Simulation summary

compound & symmetry & system & method & remark & result & lab value \\
\hline
15R-ZnS & - & - & r²SCAN & - & calculated density 4.131 g/cm³; avg. NN distance r$_{NN}$ 2.334 Å; shortest S–neighbor distance in the first coordination shell 2.332 Å; first-shell S bond distance (max.) 2.338 Å & ZnS (phase not stated): density = 4.102 g/cm³ \\
ZrTe$_{2}$ & R$\bar{3}$m & under biaxial strain of -1% in the (0001) plane & rVV10 & - & DOS near E$_{F}$ (about ±0.2 eV) 0.319 states/eV per atom; mean Fermi velocity ⟨v$_{F}$⟩ 4.781 10⁵ m/s; elastic strain energy 1.384 meV per atom; average in-plane stress (tensile positive) -0.677 GPa & - \\
BaCdAl$_{2}$Si & Imm2 & - & GGA-PBEsol & - & Debye temperature Θ$_{D}$ from the average sound velocity 325.1 K & - \\
Fe2AlSi & P4/mmm & -3.6% biaxial strain in the (100) plane, other dimensions held & MS-B86bl & - & DOS near E$_{F}$ (about ±0.2 eV) 0.731 states/eV per atom; mean Fermi velocity ⟨v$_{F}$⟩ 3.054 10⁵ m/s; elastic strain energy 51.02 meV per atom; average in-plane stress (tensile positive) -22.96 GPa & - \\
VTi$_{2}$W$_{3}$ & P4/mmm & - & rev-vdW-DF2 & - & DOS near E$_{F}$ (about ±0.2 eV) 1.413 states/eV per atom & - \\
Y$_{2}$CuZnP$_{2}$O$_{2}$ & P$\bar{4}$m2 & with the lattice vectors of Y$_{2}$CuZnAs$_{2}$O$_{2}$ & r2SCAN+rVV10 & - & DOS near E$_{F}$ (about ±0.2 eV) 0.198 states/eV per atom & - \\
Ga7N3Sb2As2 & P1 & - & PET-OMat-S (machine-learned potential) & - & bulk modulus 78 GPa & - \\
Ag$_{4}$Pd$_{4}$Ge & I4/mmm & with the lattice vectors of Cu$_{4}$Ag$_{4}$Ge & GGA-PBEsol & doubtful & DOS near E$_{F}$ (about ±0.2 eV) 0.383 states/eV per atom & - \\